compound; case; theory; remark; mean ICOHP of the intact back bonds to N before the modification (surface Si bonded to 1 H of the added atoms) [eV]; mean ICOHP of the intact back bonds to N after the modification (surface Si bonded to 1 H of the added atoms) [eV]
rearranged bare β-Si3N4(0001) after hydrogen adsorption to a coverage of 18.7 nm⁻²; periodic surface cell, 1.50 nm² in area; r2SCAN+rVV10; "a rebuilt layer, which a real surface needn't reach; from a provisional projection"; -8.69; -7.97